DFT results

Si-terminated PtSi(011) (axes b < a < c) with 15.8 Si per nm² preadsorbed plus adsorbed atomic Pt, slab area 1.58 × 10⁻¹⁴ cm² per cell by rev-vdW-DF2 (remark: the surface itself rearranges; the search may have missed a lower arrangement of the layer) => d_min(Pt–Si), adsorbate Pt to surface Si 2.44 Å